Computed values

r²SCAN predicts that BaPtSi3 (No. 107) ((001) plane strained biaxially by -4.5%) has an a of 4.223 Å, a cell parameter along the c axis of 10.46 Å, a theoretical density of 7.419 g/cc, an average distance from each atom to its closest neighbor of 2.592 Å, a shortest Pt nearest-neighbour distance of 2.412 Å and a maximum first-shell bond length around platinum of 2.649 Å. Experimentally, unstrained BaPtSi3 (BaNiSn3 type, I4mm) has a = 4.401, c = 10.013 Å.
r²SCAN gives C11b Cr2Al (No. 139) an a of 2.929 Å, a cell parameter along the c axis of 8.636 Å, a theoretical density of 5.870 g/cc, an average distance from each atom to its closest neighbor of 2.443 Å, a shortest Cr nearest-neighbour distance of 2.356 Å and a maximum first-shell bond length around chromium of 2.356 Å. Experiment gives Cr2Al (I4/mmm) a = 3, c = 8.63 Å (C11) and a density of 5.633 g/cm³ (X-ray).
r²SCAN gives Y2Cr2C3 (No. 12) an a of 10.38 Å, a length of lattice vector b of 3.378 Å, a cell parameter along the c axis of 5.548 Å, a theoretical density of 5.635 g/cc, an average distance from each atom to its closest neighbor of 2.071 Å and a lattice parameter β (conventional cell) of 105.6 °.
r²SCAN predicts that NbCo4Ti5 (No. 123) has an a of 2.983 Å, a cell parameter along the c axis of 15.95 Å, a theoretical density of 6.647 g/cc and an average distance from each atom to its closest neighbor of 2.615 Å.
r²SCAN gives LaAgIn5 (No. 123) an a of 4.873 Å, a cell parameter along the c axis of 7.621 Å, a theoretical density of 7.533 g/cc and an average distance from each atom to its closest neighbor of 3.011 Å.
r²SCAN gives Mo2IrAg2Pt3 (No. 25) an a of 2.754 Å, a length of lattice vector b of 4.553 Å, a cell parameter along the c axis of 9.859 Å, a theoretical density of 15.92 g/cc, an average distance from each atom to its closest neighbor of 2.754 Å and a shortest Pt nearest-neighbour distance of 2.754 Å.
HSE06 predicts that Mg2Mn2S3Se (No. 8) (ε_[001] = +2%, uniaxial) has an a of 6.906 Å, a length of lattice vector b of 4.037 Å, a cell parameter along the c axis of 13.71 Å, a theoretical density of 2.951 g/cc, an average distance from each atom to its closest neighbor of 2.461 Å and a shortest Mn nearest-neighbour distance of 2.449 Å.
r2SCAN+rVV10 predicts that NbPt2Se4Te2 (No. 8) (ε_[010] = -1%, uniaxial) has an a of 19.16 Å, a length of lattice vector b of 3.667 Å, a cell parameter along the c axis of 6.088 Å, a theoretical density of 8.185 g/cc, an average distance from each atom to its closest neighbor of 2.548 Å and a shortest Se nearest-neighbour distance of 2.445 Å.